First-principles data

## Hf4Mn (I4/m), neutral Hf vacancy, 25-atom cell, Hf-rich
WC results
remark: doubtful: it includes the strain energy of another functional's geometry
formation energy: 2.76 eV

## CsMg4Bi3 (P4/mmm), Zn substituting for Mg, 1 in 16
r2SCAN+rVV10+SOC results
substitution energy: 0.86 eV

## Ge6Si5C (Pm), As substituting for Ge (site 2 of 6), 1 in 12
DFT (r2SCAN) results
substitution energy: 0.12 eV

## Br2 Cd1 F1 K1 (P21/m)
hybrid DFT (HSE06) results
volume: 29.5 Å³ per atom

## Ag1 Cu6 (Immm), (100) surface, 3.9 Å slab
PET-OMat-S (machine-learned potential) results
surface energy: 1.53 J/m²

## HgB2C8N8 (P-3m1), neutral B vacancy, 38-atom cell
DFT (LDA) results
net spin moment of the cell: 1 μB
largest spin moment on one atom: 0.315 μB

## Mg4MnNi7 (Cmm2), close pair
HISS results
density of states within about 0.4 eV of the Fermi level: 0.300 states/eV per atom
largest spin moment on one atom: 4.000 μB

## Ge5 Si1 Ta10 (F222), neutral Ta-site vacancy (V_Ta) (11-fold site), periodic cell with 32 atoms
hybrid DFT (HSE06) results
density of states within about 0.4 eV of the Fermi level: 0.265 states/eV per atom